First-principles data

Task: estimate the r2SCAN result for phosphorus hopping between interstitial positions in TiSi in Pnma, no. 62 (highest-lying saddle-point configuration for phosphorus migration in the [010] direction, with 2 Ti and 2 Si beside the migrating atom).
Answer: lower vibrational energy ħω of P perpendicular to the migration path (host atoms fixed) 41 meV and vibrational quantum of P for the higher of two modes orthogonal to the reaction coordinate (rigid host) 75 meV